Calculated properties

Q: What does PET-OMat-S (machine-learned potential) give for K2NaLi3Ni2O4 in C222?
A: The highest zone-centre vibration of the computed cell is 660.2 cm⁻¹.

Task: estimate the PBEsol result for TiV5Pd3 in Fmm2.
Answer: calculated band gap 0.00 eV